Task: estimate the r²SCAN result for Y2CSe in R3m.
Answer: rms displacement along one axis at 298 K (Y) 0.069 Å, rms displacement along one axis at 298 K (C) 0.082 Å and rms displacement along one axis at 298 K (Se) 0.076 Å